Calculated properties

r²SCAN gives GaSr (Cmcm, orthorhombic) a CIELAB lightness L* of 74, a CIELAB a* (+ red, − green) of 1, a CIELAB b* of 6 and a chroma C* of 6.
r²SCAN gives AuLa3Pd8 (R3m, rhombohedral) a CIELAB lightness L* of 78, a CIELAB a* (+ red, − green) of -2, a CIELAB b* of 1 and a chroma C* of 2.
r²SCAN predicts that LaMg2Sn2Zn2 (R-3m, rhombohedral) has a CIELAB lightness L* of 81, a CIELAB a* (+ red, − green) of 0.00, a CIELAB b* of -4 and a chroma C* of 4.
r²SCAN gives AsC2Hf4Te (P-6m2, hexagonal) a CIELAB lightness L* of 74, a CIELAB a* (+ red, − green) of 0.00, a CIELAB b* of 14 and a chroma C* of 14.